Computed values

[r2SCAN meta-GGA] MgPdZn2 [Pmmn]: average Bader volume of Mg = 5.5 Å^3, average Bader volume of Pd = 22.2 Å^3, average Bader volume of Zn = 16.0 Å^3
[r2SCAN meta-GGA] CeCu2Sn2 [P4/nmm]: average Bader volume of Ce = 22.8 Å^3, average Bader volume of Cu = 16.7 Å^3, average Bader volume of Sn = 24.7 Å^3
[r2SCAN meta-GGA] Sn2GaMg2 [Cmc2_1, #36]: average Bader volume of Mg = 8.1 Å^3, average Bader volume of Ga = 26.4 Å^3, average Bader volume of Sn = 36.0 Å^3
[r2SCAN meta-GGA] ZnRhFeV [F-43m, #216]: average Bader volume of V = 9.8 Å^3, average Bader volume of Fe = 12.4 Å^3, average Bader volume of Rh = 17.5 Å^3, average Bader volume of Zn = 11.4 Å^3
[r2SCAN meta-GGA] Zn8AuZr3 [R3m, #160]: average Bader volume of Zr = 16.1 Å^3, average Bader volume of Au = 23.2 Å^3, average Bader volume of Zn = 15.2 Å^3
[r2SCAN+rVV10] RbNaCdSe2 [P3m1]: average Bader volume of Rb = 28.9 Å^3, average Bader volume of Na = 9.3 Å^3, average Bader volume of Cd = 24.4 Å^3, average Bader volume of Se = 42.1 Å^3
[r2SCAN meta-GGA] Al4Ca3Si2 [P-62m, #189]: average Bader volume of Ca = 13.8 Å^3, average Bader volume of Al = 19.7 Å^3, average Bader volume of Si = 33.9 Å^3
[r2SCAN meta-GGA] Ga2CuCa3 [Pnma, #62]: average Bader volume of Ca = 16.3 Å^3, average Bader volume of Cu = 24.5 Å^3, average Bader volume of Ga = 39.2 Å^3
[r2SCAN meta-GGA] TiNbCo2 [P4/mmm]: average Bader volume of Ti = 9.9 Å^3, average Bader volume of Nb = 14.8 Å^3, average Bader volume of Co = 15.6 Å^3
[r2SCAN meta-GGA] MgNa2GeO4 [Pc, #7]: average Bader volume of Na = 8.9 Å^3, average Bader volume of Mg = 5.1 Å^3, average Bader volume of Ge = 8.1 Å^3, average Bader volume of O = 18.9 Å^3
[r2SCAN meta-GGA] CaSb3F15 [P2_12_12_1, #19]: average Bader volume of Ca = 11.5 Å^3, average Bader volume of Sb = 12.3 Å^3, average Bader volume of F = 15.8 Å^3
[r2SCAN meta-GGA] CaMg11Ag [C2/m]: average Bader volume of Ca = 17.5 Å^3, average Bader volume of Mg = 16.3 Å^3, average Bader volume of Ag = 66.8 Å^3
[r2SCAN meta-GGA] LuAu3 [Pmmn]: average Bader volume of Lu = 13.2 Å^3, average Bader volume of Au = 21.0 Å^3
[r2SCAN meta-GGA] Ca4YbO(BO3)3 [Cm]: average Bader volume of Ca = 11.7 Å^3, average Bader volume of Yb = 12.7 Å^3, average Bader volume of B = 1.6 Å^3, average Bader volume of O = 15.6 Å^3
[r2SCAN+rVV10] CaAgSn2Te4 [P2/m]: average Bader volume of Ag = 21.9 Å^3, average Bader volume of Ca = 14.4 Å^3, average Bader volume of Sn = 24.2 Å^3, average Bader volume of Te = 38.5 Å^3
[r2SCAN+rVV10] C2H8Cl2CuN4 [C2/c, #15]: average Bader volume of Cu = 11.3 Å^3, average Bader volume of C = 9.3 Å^3, average Bader volume of N = 12.7 Å^3, average Bader volume of H = 5.5 Å^3, average Bader volume of Cl = 30.4 Å^3
[r2SCAN meta-GGA] In2CuY [I4/mmm, #139]: average Bader volume of Y = 16.1 Å^3, average Bader volume of Cu = 17.8 Å^3, average Bader volume of In = 25.8 Å^3
[r2SCAN meta-GGA] Fr2CuF8 [I4/mmm]: average Bader volume of Fr = 39.5 Å^3, average Bader volume of Cu = 6.3 Å^3, average Bader volume of F = 14.3 Å^3
[r2SCAN meta-GGA] Ga3Ta2 [C2/m, #12]: average Bader volume of Ta = 16.8 Å^3, average Bader volume of Ga = 15.9 Å^3
[r2SCAN meta-GGA] SnIr4La2Si3 [P-4m2, #115]: average Bader volume of La = 19.7 Å^3, average Bader volume of Ir = 23.0 Å^3, average Bader volume of Sn = 16.7 Å^3, average Bader volume of Si = 12.5 Å^3
[r2SCAN meta-GGA] Ti2Bi2O7 [Ima2, #46]: average Bader volume of Bi = 18.2 Å^3, average Bader volume of Ti = 7.0 Å^3, average Bader volume of O = 13.3 Å^3
[r2SCAN meta-GGA] NiZr5 [Cm, #8]: average Bader volume of Zr = 21.2 Å^3, average Bader volume of Ni = 20.5 Å^3
[r2SCAN+rVV10] ScCuBaTeS2 [Cmcm, #63]: average Bader volume of Ba = 27.1 Å^3, average Bader volume of Cu = 13.5 Å^3, average Bader volume of Sc = 10.9 Å^3, average Bader volume of Te = 36.8 Å^3, average Bader volume of S = 30.5 Å^3
[r2SCAN+rVV10] C2H2F3KO4S [P21/c]: average Bader volume of K = 19.0 Å^3, average Bader volume of H = 5.5 Å^3, average Bader volume of C = 5.3 Å^3, average Bader volume of O = 16.8 Å^3, average Bader volume of S = 3.6 Å^3, average Bader volume of F = 15.6 Å^3
[r2SCAN meta-GGA] RuPdAcO6 [P-31c, #163]: average Bader volume of Pd = 11.0 Å^3, average Bader volume of Ac = 22.6 Å^3, average Bader volume of Ru = 9.9 Å^3, average Bader volume of O = 13.8 Å^3
[r2SCAN+U] Ga2Cu3CaSb2O12 [Pn-3, #201]: average Bader volume of Ca = 11.1 Å^3, average Bader volume of Cu = 9.7 Å^3, average Bader volume of Ga = 6.8 Å^3, average Bader volume of Sb = 8.6 Å^3, average Bader volume of O = 11.4 Å^3
[r2SCAN meta-GGA] Rb2Al2Si3O10 [Fdd2]: average Bader volume of Rb = 28.2 Å^3, average Bader volume of Al = 3.5 Å^3, average Bader volume of Si = 2.7 Å^3, average Bader volume of O = 18.3 Å^3
[r2SCAN meta-GGA] SnAg3 [Cmcm, #63]: average Bader volume of Ag = 18.1 Å^3, average Bader volume of Sn = 20.9 Å^3
[r2SCAN meta-GGA] CrFeKS3 [P2_1/m, #11]: average Bader volume of K = 20.9 Å^3, average Bader volume of Fe = 11.6 Å^3, average Bader volume of Cr = 9.8 Å^3, average Bader volume of S = 27.3 Å^3
[r2SCAN meta-GGA] NbK5O4Cl2 [Amm2, #38]: average Bader volume of K = 20.9 Å^3, average Bader volume of Nb = 12.4 Å^3, average Bader volume of O = 21.2 Å^3, average Bader volume of Cl = 35.0 Å^3
[r2SCAN meta-GGA] Pd2V5Ti [P-4m2, #115]: average Bader volume of Ti = 10.4 Å^3, average Bader volume of V = 12.2 Å^3, average Bader volume of Pd = 21.0 Å^3
[r2SCAN meta-GGA] Al4FeY [Pmma, #51]: average Bader volume of Y = 16.4 Å^3, average Bader volume of Fe = 30.8 Å^3, average Bader volume of Al = 13.9 Å^3